Computed values

Within r2SCAN+rVV10 with HSE06 band edges, arsenic on the copper site in CuAsO4 [C2/m, no. 12] (remark: further charges may be stable) is found to have a (2+/+) defect level above the top of the valence band of 1.28 eV, a (2+/+) defect level below the bottom of the conduction band of 0.87 eV, a (+/0) defect level above the top of the valence band of 1.52 eV and a (+/0) defect level below the bottom of the conduction band of 0.63 eV.